First-principles data

compound  symmetry  system  functional  remark  calculated largest energy gap near the Fermi level [eV]  calculated HOMO-LUMO energy gap ΔEHL [eV]  total spin moment per cell [μB]  maximum spin magnetic moment on a single atom [μB]
VTaO4  P2/c, monoclinic  point defect Ta_i (q = 0), 24-atom cell  TPSSh  doubtful  0.711  0.711  7  2.402